{"formula": "vanadium monoselenide", "sg": "P63/mmc", "case": "-2% uniaxial deformation along [0001]", "xc": "r²SCAN-L", "remark": "not the ground state", "net magnetization [μ_B/atom]": 1.36}
{"formula": "SnMgLi2Se4", "sg": "I-4", "xc": "r²SCAN+rVV10", "formation energy [eV/atom]": -1.10}
{"formula": "ZrHf2N", "sg": "Cmmm", "case": "+2.4% uniaxial deformation along [010]", "xc": "vdW-DF", "cell volume per atom [Å3/atom]": 18.5}
{"formula": "Sc2MgGeO6", "sg": "R3", "xc": "SevenNet-0+D3(BJ) (machine-learned potential)", "bulk modulus B0 [GPa]": 166}
{"formula": "Al3Cu5", "sg": "Cmmm", "xc": "DFT (PBEsol)", "N(E) within ~0.2 eV of EF [states/eV per atom]": 0.178, "VRH shear modulus G [GPa]": 60.31, "polycrystalline Young's modulus (Hill) [GPa]": 158.4, "νH": 0.313, "aggregate compressional wave velocity VP [km s⁻¹]": 5.770, "shear sound speed (polycrystalline) [km s⁻¹]": 3.009}
{"formula": "AuZnBa2", "sg": "P3m1", "xc": "rSCAN", "cell volume per atom [Å3/atom]": 41.9}
{"formula": "VZrSi", "sg": "P4/nmm", "xc": "DFT-LDA", "N(E) within ~0.2 eV of EF [states/eV per atom]": 0.474}
{"formula": "BiLaO4", "sg": "C2/c", "xc": "r2SCAN meta-GGA", "min. optical phonon freq. at Γ (imag. as negative) [cm-1]": 92.54, "directionally averaged lattice thermal conductivity κL at room temperature [W/(m·K)]": 4.533, "average κL at room temperature (isotopically pure) [W/(m·K)]": 4.534}
{"formula": "CdPd2Pt", "sg": "P4/mmm", "xc": "PET-OMAD-S (machine-learned potential)", "elastic constant C44 [GPa]": 88.37, "νH": 0.371, "aggregate compressional wave velocity VP [km s⁻¹]": 4.144, "shear sound speed (polycrystalline) [km s⁻¹]": 1.874, "θD from the mean sound velocity [K]": 252.2}
{"formula": "HfNbGe2", "sg": "R-3m", "xc": "r2SCAN meta-GGA", "N(E) within ~0.2 eV of EF [states/eV per atom]": 0.536, "average Fermi velocity [10⁵ m/s]": 4.201, "Drude ħω_p (rms average over x, y and z) [eV]": 3.932, "intraband plasma frequency ωp (E ∥ ab) [eV]": 4.056, "c-axis Drude plasma frequency [eV]": 3.670, "direction-averaged ρλ [10⁻¹⁶ Ω m²]": 15.62}
{"formula": "pyrite-type GeN2", "xc": "HSE06 hybrid DFT", "cell volume per atom [Å3/atom]": 8.4}
{"formula": "VHfSe2Te2", "sg": "P2/m", "xc": "r²SCAN+D3(BJ)", "net magnetization [μ_B/atom]": 0.22}
{"formula": "TiWZr2Si4", "sg": "Pm", "xc": "r2SCAN meta-GGA", "N(E) within ~0.2 eV of EF [states/eV per atom]": 0.475}
{"formula": "SnCa2Se4", "sg": "Pbam", "xc": "r2SCAN meta-GGA", "formation energy [eV/atom]": -1.46}
{"formula": "TeO3", "sg": "R-3c", "case": "+1.6% biaxial strain in the (10-10) plane", "xc": "DFT (PBEsol)", "remark": "doubtful", "ε(0)": 15.3}
{"formula": "ZnHgTi2O6", "sg": "R3", "case": "-1.2% uniaxial strain along [0001]", "xc": "r2SCAN meta-GGA", "strain energy [meV per atom]": 0.859, "uniaxial normal stress (compression negative) [GPa]": -2.053}
{"formula": "SnCuNb4", "sg": "I422", "xc": "SevenNet-0 (machine-learned potential)", "VRH shear modulus G [GPa]": 42.45, "polycrystalline Young's modulus (Hill) [GPa]": 118.8, "elastic constant C11 [GPa]": 239.3, "elastic constant C12 [GPa]": 172.8, "elastic constant C13 [GPa]": 171.6, "elastic constant C33 [GPa]": 256.4}
{"formula": "dicobalt nitride", "sg": "Pnnm", "case": "[001]–[100] shear strain: +3.6%", "xc": "r2SCAN meta-GGA", "N(E) within ~0.2 eV of EF [states/eV per atom]": 0.795, "strain energy [meV per atom]": 4.282, "shearing stress (τ) [GPa]": 4.244}
{"formula": "InAg2Ca", "sg": "Fm-3m", "xc": "HSE06 hybrid DFT", "cell volume per atom [Å3/atom]": 22.0}
{"formula": "ordered Ga0.2Al0.8Sb", "sg": "I-4m2", "xc": "DFT (PBEsol)", "remark": "without LO-TO splitting", "highest Γ-point phonon frequency [cm-1]": 334}
{"formula": "ZnRb2GeSe4", "sg": "I-42m", "xc": "DFT (PBEsol)", "electron band mass [m_0]": 0.49}
{"formula": "Sc2GeS4", "sg": "R-3m", "xc": "r²SCAN+D3(BJ)", "cell volume per atom [Å3/atom]": 22.6}
{"formula": "Ga4Mn", "sg": "Im-3m", "case": "pressurized to 4 GPa", "xc": "rSCAN", "cell volume per atom [Å3/atom]": 16.6}
{"formula": "SnCuAuZr", "sg": "Pmmm", "xc": "DFT (PBEsol)", "bulk modulus B0 [GPa]": 132}